Simulation summary

- (11-20)-oriented α-GeTe surface (space group R3m), 6.3 Å film: r2SCAN meta-GGA conduction band minimum below the vacuum level 4.34 eV [observed: GeTe (R3m): electron affinity = 4.2 eV (2e+20 carriers per cm³, from Al-Al2O3-GeTe junction, tunnelling)]